Calculated properties

Task: estimate the vdW-DF-cx result for a NiCaSiGe$_{2}$(100) slab (I4mm) (4.2 Å film) (remark: doubtful: it includes the strain energy of another functional's geometry).
Answer: surface energy per unit area 1.1 J/m²

Task: estimate the r2SCAN result for a LiRbCl$_{2}$(100) slab (Cmcm) (4.1 Å film).
Answer: surface energy per unit area 0.2 J/m²